Calculated properties

glassy InGaZnO<sub>4</sub>, Zn atom (bonded to 3 O; to 4 O without the defect; 2.28 Å from the defect) at an O vacancy (charge 0; the missing O was bonded to 2 Ga and 2 Zn; nearest metals Ga at 1.4 Å, Zn at 1.6 Å, Zn at 2.3 Å, Ga at 2.4 Å and Zn at 3.5 Å) by r²SCAN (remark: not checked against measurements; a learned potential made the glass; with the core hole its sign may differ) → ΔE<sub>B</sub>(Zn 1s, initial state) with respect to the pristine-film Zn average 0.76 eV, Zn 1s BE shift (initial state only, same atom, defective minus pristine) 0.82 eV
atomic Cl adsorbed on α-cristobalite SiO2(101) with 4.9 OCH3 per nm², coverage 0.61 per nm², reacted: CH3Cl (with CH3 from the surface, unbound) by RPBE-D3//r²SCAN+rVV10 (remark: not checked against measurements; other products may be lower) → energy change on reactive adsorption of the gas-phase molecule (negative if exothermic) -0.91 eV